Calculated properties

According to r2SCAN+rVV10, the reaction HfI4 → HfI3* + I* at a full inhibitor layer of aniline (bound by aniline → C6H6N* + ½ H2; 2.7 per nm²) on clean W(110) (1.48 nm² supercell) (remark: not checked against measurements) has a reaction energy (from the separated reactants to the adsorbed products) of -1.71 eV.
At the r2SCAN+rVV10 level, the reaction Ru(dmbd)(CO)3 → Ru(dmbd)(CO)2* + CO (Ru(dmbd)(CO)3 = tricarbonyl(2,3-dimethylbutadiene)ruthenium) on amorphous HfO2 with 6.7 OH/nm² (1.19 nm² supercell) (remark: not checked against measurements; one patch of a glass that a learned potential made) shows a reaction energy (from the separated reactants to the separated products, with the surface annealed) of 0.27 eV.
According to rev-vdW-DF2//r2SCAN+rVV10, the reaction O-H* + MoF6 → O-MoF5* + HF on hydroxylated rutile-type SnO2(110) with 4.7 μ1-OH and 4.7 μ2-OH per nm² (1.29 nm² supercell) (remark: not checked against measurements; sensitive to the slab's thickness) has a reaction energy (from the separated reactants to the separated products, with the surface annealed) of -0.24 eV.
According to HSE06-D3(BJ)//r2SCAN+rVV10, the reaction Ru(dmbd)(CO)3 → Ru(dmbd)(CO)2* + CO (Ru(dmbd)(CO)3 = tricarbonyl(2,3-dimethylbutadiene)ruthenium) on clean a-Al2O3 surface (1.11 nm² supercell) (remark: not checked against measurements; one patch of a glass that a learned potential made) has a reaction energy (from the separated reactants to the adsorbed products) of -0.25 eV, a reaction energy (from the separated reactants to the separated products) of 0.03 eV and a desorption energy of the gaseous product of 0.28 eV.
According to optB88-vdW//r2SCAN+rVV10, the reaction RuCp2 → Ru(C5H5)* + C5H5* (RuCp2 = bis(cyclopentadienyl)ruthenium) on Ru(0001), with a full layer of H in fcc hollows (1.01 nm² cell) (remark: not checked against measurements) has a reaction energy (from the separated reactants to the adsorbed products, with the surface annealed) of 0.11 eV.
According to rev-vdW-DF2//r2SCAN+rVV10, the reaction [C6H6N]* + Ru(tmm)(CO)3 → [C6H6N]Ru(tmm)(CO)2* + CO (Ru(tmm)(CO)3 = tricarbonyl(trimethylenemethane)ruthenium) at a full inhibitor layer of aniline (bound by aniline + OH* → C6H6N* + H2O; 3.6 per nm²), less one molecule per cell, on wurtzite-type CoO(0001) surface with a bridging OH coverage of 5.7 nm⁻² (model of the native oxide of Co) (1.40 nm² supercell) (remark: not checked against measurements; other bonds change too; this method nearly closes the oxide's gap) has a reaction energy (from the separated reactants to the separated products) of 1.98 eV.
According to optB88-vdW//r2SCAN+rVV10, the reaction O-H* + Hf(NMe2)4 → O-Hf(NMe2)3* + HNMe2 (with further changes of bonds; Hf(NMe2)4 = tetrakis(dimethylamido)hafnium) on GaN(0001) with 75% of the surface Ga atoms bearing OH and 25% bearing H2O (1.05 nm² supercell) (remark: not checked against measurements; other bonds change too; the gaseous product is hardly bound there; the polar slab has an unscreened field; the slab has a lower form) has a reaction energy (from the separated reactants to the adsorbed products) of -2.47 eV.
According to rev-vdW-DF2//r2SCAN+rVV10, the reaction Mo(cht)(CO)3 → C10H7MoO3* + H* (by C-H scission, on the surface's metal atoms; Mo(cht)(CO)3 = tricarbonyl(cycloheptatriene)molybdenum) at a full inhibitor layer of 3-hexyne (bound by hexyne → C6H9* + ½ H2; 2.8 per nm²) on TiN (100), bare (1.78 nm² supercell) (remark: not checked against measurements; a product has no bond to the surface, and might desorb) has a reaction energy (from the separated reactants to the adsorbed products) of 0.70 eV.
At the optB88-vdW//r2SCAN+rVV10 level, the reaction Ru(C6H6)(chd) → C12H13Ru* + H* (by C-H scission; Ru(C6H6)(chd) = (benzene)(1,3-cyclohexadiene)ruthenium) on bare C54 TiSi2(001) surface (1.57 nm² supercell) (remark: not checked against measurements; the slab has a lower form) shows a reaction energy (from the separated reactants to the adsorbed products, with the surface annealed) of -2.94 eV.
At the ωB97M-V//r2SCAN+rVV10 level, the reaction Si-H* + Hf(OiPr)4 → Si-OiPr* + HfH(OiPr)3 (Hf(OiPr)4 = tetraisopropoxohafnium) on Si(100)-2×1:H, with a single H on every dimer atom (2.36 nm² supercell) (remark: not checked against measurements) shows a reaction energy (from the separated reactants to the adsorbed products) of -0.69 eV, a reaction energy (from the separated reactants to the separated products) of 0.57 eV and a desorption energy of the gaseous product of 1.26 eV.
According to rev-vdW-DF2//r2SCAN+rVV10, the reaction Ru(PhEt)(Et-chd) → Ru(PhEt)* + Et-chd (Ru(PhEt)(Et-chd) = (1-ethyl-1,4-cyclohexadiene)(ethylbenzene)ruthenium) on amorphous InGaZnO4 with 6.9 OH/nm² (1.16 nm² supercell) (remark: not checked against measurements; one patch of a glass that a learned potential made; the slab has a lower form) has a reaction energy (from the separated reactants to the adsorbed products) of -0.28 eV, a reaction energy (from the separated reactants to the separated products) of 0.45 eV, a reaction energy (from the separated reactants to the separated products, with the surface annealed) of 0.26 eV and a desorption energy of the gaseous product of 0.73 eV.
According to r2SCAN+rVV10, the reaction SiMe2Cl2 → C2H5Cl2Si* + H* (by C-H scission; SiMe2Cl2 = dichlorodimethylsilane) on clean Cu(111) (0.88 nm² supercell) (remark: not checked against measurements) has a reaction energy (from the separated reactants to the adsorbed products, with the surface annealed) of -0.23 eV.